According to DFT (PBE), ZrSnSi4C2Ge4 (space group No. 25) (1:1 superlattice) has a formation energy per atom of 0.25 eV per atom.
According to PET-OMat-S (machine-learned potential), intermetallic Ni3Sn2Bi2 (space group No. 8) has a formation energy per atom of -0.08 eV per atom.
According to DFT (PBEsol), Cu3TeSe (space group P4mm) (1 + 1 superlattice) has a formation energy per atom of -0.09 eV per atom.
According to revPBE, TiMo2RuN2 (space group Imm2) (remark: doubtful: it includes the strain energy of another functional's geometry) has a formation energy per atom of -0.36 eV per atom.
According to DFT (PBE), intermetallic YAgMg (space group No. 194) has a formation energy per atom of -0.23 eV per atom.
At the SevenNet-l3i5 (machine-learned potential) level, LaScTaNbO8 (space group No. 8) (1:1 superlattice) shows a formation energy per atom of -3.05 eV per atom.
According to PET-MAD-S 1.6 (machine-learned potential), MoWB4 (space group P-6m2) (2 + 2 superlattice) has a formation energy per atom of -0.41 eV per atom.
At the MACE-MPA-0 (machine-learned potential) level, cubic lanthanum titanium trioxide (space group No. 221) shows a formation energy per atom of -3.34 eV per atom.